Simulation summary

| compound | symmetry | system | theory | remark | result |
|---|---|---|---|---|---|
| nickel monoaluminide | Pm-3m, #221 | fully relaxed (110)[1-10] shear deformation | r²SCAN | - | shear stress (true) at 1.4% applied shear strain 0.59 GPa; shear stress (true) at 3.5% applied shear strain 1.42 GPa; shear stress (true) at 7% applied shear strain 2.69 GPa; shear stress (true) at 10.5% applied shear strain 3.87 GPa; shear stress (true) at 14% applied shear strain 4.84 GPa; shear stress (true) at 17.5% applied shear strain 5.67 GPa |
| palladium monosilicide | Pnma, #62 | MnP structure with b < a < c, sheared on the (010) plane in the [100] direction, remaining stresses relaxed to zero | RPBE | - | shear stress (true) at 19.2% applied shear strain 7.78 GPa; shear stress (true) at 21% applied shear strain 7.75 GPa; shear stress (true) at 24.5% applied shear strain 7.58 GPa |
| indium | I4/mmm, #139 | body-centered tetragonal, relaxed shear in the (011)[1-11] system | RPBE | in r2SCAN the structure is unstable, or nearly so, even before it's strained; so low a stress is rough, and there may be a later peak | shear stress (true) at 1.4% applied shear strain 0.02 GPa; shear stress (true) at 3.5% applied shear strain 0.03 GPa; shear stress (true) at 7% applied shear strain 0.11 GPa; shear stress (true) at 10.5% applied shear strain 0.24 GPa; shear stress (true) at 14% applied shear strain 0.37 GPa; shear stress (true) at 17.5% applied shear strain 0.44 GPa |
| CdTe | F-43m | in shear on (110) along [001], other stresses relaxed | RPBE | - | shear stress (true) at 21% applied shear strain 3.65 GPa; shear stress (true) at 24.5% applied shear strain 4.22 GPa; shear stress (true) at 26.2% applied shear strain 4.47 GPa; shear stress (true) at 28% applied shear strain 4.62 GPa; shear stress (true) at 28.9% applied shear strain 4.52 GPa; shear stress (true) at 29.8% applied shear strain 1.02 GPa |
| MoP | P-6m2 | WC-type structure, in shear on (0001) along [1-100], other stresses relaxed | RPBE | - | shear stress (true) at 1.4% applied shear strain 2.25 GPa; shear stress (true) at 3.5% applied shear strain 5.56 GPa; shear stress (true) at 7% applied shear strain 10.8 GPa; shear stress (true) at 10.5% applied shear strain 15.2 GPa; shear stress (true) at 14% applied shear strain 18.4 GPa; shear stress (true) at 17.5% applied shear strain 19.8 GPa |
| nickel | Fm-3m, #225 | fully relaxed (110)[001] shear deformation | RPBE | past the first instability in PBEsol | shear stress (true) at 35% applied shear strain 22.1 GPa |
| indium antimonide | F-43m, #216 | fully relaxed (111)[1-10] shear deformation | RPBE | - | shear stress (true) at 35% applied shear strain 2.70 GPa |
| lithium fluoride | Fm-3m, #225 | fully relaxed (110)[1-10] shear deformation | RPBE | past the first instability in r2SCAN | shear stress (true) at 14% applied shear strain 2.61 GPa; shear stress (true) at 17.5% applied shear strain 2.90 GPa; shear stress (true) at 19.2% applied shear strain 2.98 GPa; shear stress (true) at 20.1% applied shear strain 3.00 GPa; shear stress (true) at 21% applied shear strain 3.02 GPa; shear stress (true) at 24.5% applied shear strain 3.00 GPa |
| hafnium carbide | Fm-3m, #225 | fully relaxed (001)[110] shear deformation | r²SCAN | - | shear stress (true) at 21% applied shear strain 31.1 GPa; shear stress (true) at 24.5% applied shear strain 32.5 GPa; shear stress (true) at 28% applied shear strain 32.3 GPa; shear stress (true) at 31.5% applied shear strain 30.9 GPa |
| TiSi2 | P6222 | C40 structure, in shear on (0001) along [01-10], other stresses relaxed | RPBE | - | shear stress (true) at 1.4% applied shear strain 1.25 GPa; shear stress (true) at 3.5% applied shear strain 3.10 GPa; shear stress (true) at 7% applied shear strain 6.04 GPa; shear stress (true) at 10.5% applied shear strain 8.57 GPa; shear stress (true) at 14% applied shear strain 10.4 GPa; shear stress (true) at 17.5% applied shear strain 11.5 GPa |
| zirconium carbide | Fm-3m, #225 | fully relaxed (001)[110] shear deformation | PBEsol | - | shear stress (true) at 1.4% applied shear strain 2.15 GPa; shear stress (true) at 3.5% applied shear strain 5.37 GPa; shear stress (true) at 7% applied shear strain 10.7 GPa; shear stress (true) at 10.5% applied shear strain 15.6 GPa; shear stress (true) at 14% applied shear strain 19.9 GPa; shear stress (true) at 17.5% applied shear strain 23.4 GPa |
| AlN | F-43m | in shear on (111) along [11-2], other stresses relaxed | RPBE | - | shear stress (true) at 1.4% applied shear strain 1.13 GPa; shear stress (true) at 3.5% applied shear strain 2.66 GPa; shear stress (true) at 7% applied shear strain 4.80 GPa; shear stress (true) at 10.5% applied shear strain 6.49 GPa; shear stress (true) at 14% applied shear strain 7.78 GPa; shear stress (true) at 17.5% applied shear strain 8.77 GPa |